Calculated properties

OH-terminated α-cristobalite SiO2(101), 4.9 single SiOH/nm², reaction O-BCl2* + H2O → O-BCl(OH)* + HCl (co-reactant's ligand exchange; following O-H* + BCl3 → O-BCl2* + HCl; the grafted B is bonded to one O of the surface), periodic surface cell, 1.63 nm² / r2SCAN+rVV10 / lower-bound estimate of the transition structure's imaginary frequency: 222 cm^-1
Si(111), with one H on each top Si atom, etch step (*Si)3SiH + H2O(g) + H2O(g) → (*Si)3Si(OH) + H2(g) + H2O(g) (H2O replacing H, with a second H2O as the proton's relay), 1.15 nm² cell / r2SCAN+rVV10 / lower-bound estimate of the imaginary harmonic frequency at the transition state: 875 cm^-1